diamond cubic Si (Fd-3m), In on Si's site next to Zn on Si's site, charge 0, spin 1/2, about Cs symmetry, nucleus: Si with 4 Si at 2.35 to 2.36 Å, 3.78 Å from the atom with the most spin, mean of 2 alike
functional: PBEsol on HSE06 geometries
remark: the cell is far too small for this state; the isotropic part lacks core polarization
²⁹Si a<sub>iso</sub>: -2.63 MHz
axial component b of the ²⁹Si hyperfine tensor (A∥ = a + 2b): -1.69 MHz